methylated amorphous SiO2 with 2.8 Si-CH3/nm² and 1.4 OH/nm² (model of SiOCH), reaction O-H* + Ir(MeCp)(chd) → O-Ir(chd)* + MeCpH (Ir(MeCp)(chd) = (1,3-cyclohexadiene)(methylcyclopentadienyl)iridium) at a full inhibitor layer of (dimethylamino)trimethylsilane (bound by SiMe3(NMe2) + H* → SiC3H9* + C2H7N; 0.7 per nm²), at a gas pressure of 10 Pa, in a 1.45 nm² simulation cell by transition-state theory on ωB97M-V//r2SCAN+rVV10 (remark: not checked against measurements; one patch of a glass that a learned potential made; the slab may have a lower form; with estimated vibrations) → Arrhenius activation energy of the surface reaction starting from the adsorbed state at 250 °C 2.06 eV, base-10 logarithm of the unimolecular rate constant from the adsorbed state in s⁻¹ at 250 °C -6.6, log kb (base 10, backward reaction, s⁻¹) at 250 °C 7.0, −kB d ln k_des/d(1/T) of the gaseous product at 250 °C 1.09 eV, decadic logarithm of the rate constant for release of the gaseous product from the surface in s⁻¹ at 250 °C 7.8, log10 of the reaction probability per surface collision at 250 °C -18.7
Ru (0001), bare, reaction [C4H9S]* + TiI4 → I* + [C4H9S]TiI3 at a full inhibitor layer of butanethiol (bound by BuSH → C4H9S* + ½ H2; 5.7 per nm²), less one molecule per cell,, at a gas pressure of 10 Pa, in a 1.57 nm² simulation cell by transition-state theory on r2SCAN+rVV10 (remark: not checked against measurements; from a constrained structure, not a true saddle; the adsorbed precursor is ionized, so this holds only at about one per cell; the products lie above the transition state; the top may be a constrained point on the way into the layer; with estimated vibrations) → Arrhenius activation energy of the surface reaction starting from the adsorbed state at 400 °C 0.84 eV, log10 A (s⁻¹), reaction from the adsorbed state, 400 °C 12.8, base-10 logarithm of the unimolecular rate constant from the adsorbed state in s⁻¹ at 400 °C 6.5
TiN(111), with a full layer of O in the places of the next N, and H on one O in three, carrying the product of O-H* + Ru(EtCp)(NC4H4) → O-Ru(EtCp)* + pyrrole, reaction Ru(EtCp)* + H2 → RuH(EtCp)* + H* (with that H on an atom that held the fragment), at a gas pressure of 10 Pa, in a 0.93 nm² simulation cell by transition-state theory on r2SCAN+rVV10 (remark: not checked against measurements; the precursor's own reaction is doubtful) → Arrhenius activation energy of the surface reaction starting from the adsorbed state at 250 °C 0.64 eV, log10 A (s⁻¹), reaction from the adsorbed state, 250 °C 11.4, base-10 logarithm of the unimolecular rate constant from the adsorbed state in s⁻¹ at 250 °C 5.3, log kb (base 10, backward reaction, s⁻¹) at 250 °C 12.7, log10 of the site-normalised forward rate (s⁻¹) at 250 °C, reverse step neglected -2.5
bare W(110), reaction AlMe2(OiPr) → AlC4H10O* + CH3* (AlMe2(OiPr) = isopropoxodimethylaluminium) at a full inhibitor layer of aniline (bound by aniline → C6H6N* + ½ H2; 2.7 per nm²), less one molecule per cell,, 1.48 nm² cell, gas at 10 Pa by transition-state theory on rev-vdW-DF2//r2SCAN+rVV10 (remark: not checked against measurements; with estimated vibrations) → Arrhenius activation energy of the surface reaction starting from the adsorbed state at 250 °C 0.11 eV, base-10 logarithm of the unimolecular rate constant from the adsorbed state in s⁻¹ at 250 °C 12.0, log kb (base 10, backward reaction, s⁻¹) at 250 °C 9.4, log10 of the site-normalised forward rate (s⁻¹) at 250 °C, reverse step neglected 4.3
OH-terminated amorphous HfO2 (6.7 OH nm⁻²), reaction O-H* + Hf(NMe2)4 → O-Hf(NMe2)3* + HNMe2 (Hf(NMe2)4 = tetrakis(dimethylamido)hafnium) at a full inhibitor layer of bis(dimethylamino)dimethylsilane (bound by SiMe2(NMe2)2 + H* → SiC4H12N* + C2H7N; 1.7 per nm²), at a gas pressure of 10 Pa, in a 1.19 nm² simulation cell by transition-state theory on HSE06-D3(BJ)//r2SCAN+rVV10 (remark: not checked against measurements; from a constrained structure, not a true saddle; includes a rearrangement of the surface; one patch of a glass that a learned potential made; the top may be a constrained point on the way into the layer; with estimated vibrations) → Arrhenius activation energy of the surface reaction starting from the adsorbed state at 250 °C 1.02 eV, base-10 logarithm of the unimolecular rate constant from the adsorbed state in s⁻¹ at 250 °C -1.6, log kb (base 10, backward reaction, s⁻¹) at 250 °C 2.5, log10 of the reaction probability per surface collision at 250 °C -11.9
bare Cu(111), reaction Ru(C6H6)(chd) → C12H13Ru* + H* (by C-H scission; Ru(C6H6)(chd) = (benzene)(1,3-cyclohexadiene)ruthenium), 0.88 nm² cell, gas at 10 Pa by transition-state theory on optB88-vdW//r2SCAN+rVV10 (remark: r2SCAN+rVV10 missed its lab check on sticking probabilities) → Arrhenius activation energy of the surface reaction starting from the adsorbed state at 250 °C 0.85 eV, base-10 logarithm of the unimolecular rate constant from the adsorbed state in s⁻¹ at 250 °C 4.5, log kb (base 10, backward reaction, s⁻¹) at 250 °C 6.5, log10 of the reaction probability per surface collision at 250 °C -5.7
β-Si3N4(0001) surface terminated with 6.0 Si-H and 6.0 NH groups per nm², reaction Si-H* + RuCp2 → Si-Ru(C5H5)* + CpH (RuCp2 = bis(cyclopentadienyl)ruthenium), at a gas pressure of 10 Pa, in a 1.50 nm² simulation cell by transition-state theory on ωB97M-V//r2SCAN+rVV10 (remark: r2SCAN+rVV10 missed its lab check on sticking probabilities; a lower path may exist) → Arrhenius activation energy of the surface reaction starting from the adsorbed state at 250 °C 3.05 eV, base-10 logarithm of the unimolecular rate constant from the adsorbed state in s⁻¹ at 250 °C -16.7, log kb (base 10, backward reaction, s⁻¹) at 250 °C 6.4, log10 of the reaction probability per surface collision at 250 °C -27.3
bare amorphous Al2O3, reaction [C6H5N]H* + Ru(EtCp)2 → [C6H5N]Ru(EtCp)* + EtCpH (Ru(EtCp)2 = bis(ethylcyclopentadienyl)ruthenium) at a full inhibitor layer of aniline (bound by aniline → C6H6N* + H*; 2.7 per nm²), 1.11 nm² cell, gas at 10 Pa by transition-state theory on optB88-vdW//r2SCAN+rVV10 (remark: not checked against measurements; an unconfirmed saddle; one patch of a glass that a learned potential made; with estimated vibrations) → Arrhenius activation energy of the surface reaction starting from the adsorbed state at 250 °C 3.70 eV, base-10 logarithm of the unimolecular rate constant from the adsorbed state in s⁻¹ at 250 °C -22.0, log kb (base 10, backward reaction, s⁻¹) at 250 °C -0.2, log10 of the reaction probability per surface collision at 250 °C -25.4
Mo (110), bare, reaction Al(iBu)3 → C12H26Al* + H* (by C-H scission; Al(iBu)3 = triisobutylaluminium) at a full inhibitor layer of butanethiol (bound by BuSH → C4H9S* + ½ H2; 5.9 per nm²), at a gas pressure of 10 Pa, in a 1.54 nm² simulation cell by transition-state theory on optB88-vdW//r2SCAN+rVV10 (remark: not checked against measurements; from a constrained structure, not a true saddle; the inhibitors move aside, over an unknown barrier; with estimated vibrations) → Arrhenius activation energy of the surface reaction starting from the adsorbed state at 250 °C 3.58 eV, base-10 logarithm of the unimolecular rate constant from the adsorbed state in s⁻¹ at 250 °C -22.6, log10 of the reaction probability per surface collision at 250 °C -34.0